DFT results

Ir-Pt-Cu compound IrPtCu₂ [R3̄m] by r2SCAN => average QTAIM atomic volume of Ir 15.9 Å3, average QTAIM atomic volume of Pt 16.2 Å3, average QTAIM atomic volume of Cu 10.7 Å3
Ra2GdTaO6 [Fm-3m] by r2SCAN => average QTAIM atomic volume of Ra 25.8 Å3, average QTAIM atomic volume of Gd 14.0 Å3, average QTAIM atomic volume of Ta 8.9 Å3, average QTAIM atomic volume of O 14.0 Å3
anticotunnite Rb₂S by r2SCAN+rVV10 => average QTAIM atomic volume of Rb 29.4 Å3, average QTAIM atomic volume of S 43.3 Å3
CrFeCoNi [Pm] by r2SCAN => average QTAIM atomic volume of Cr 10.3 Å3, average QTAIM atomic volume of Fe 11.6 Å3, average QTAIM atomic volume of Co 11.9 Å3, average QTAIM atomic volume of Ni 12.1 Å3
Sc-Hf compound Sc₂Hf [C2/m] by r2SCAN => average QTAIM atomic volume of Sc 16.2 Å3, average QTAIM atomic volume of Hf 38.9 Å3
Ti3WC4 [I4/mmm] by r2SCAN => average QTAIM atomic volume of Ti 7.7 Å3, average QTAIM atomic volume of W 11.2 Å3, average QTAIM atomic volume of C 11.6 Å3
titanium selenide Ti₂Se₃ [C2/m] by r2SCAN => average QTAIM atomic volume of Ti 10.3 Å3, average QTAIM atomic volume of Se 27.6 Å3
OsOF₅ [Pnma] by r2SCAN+rVV10 => average QTAIM atomic volume of Os 9.0 Å3, average QTAIM atomic volume of O 14.0 Å3, average QTAIM atomic volume of F 13.7 Å3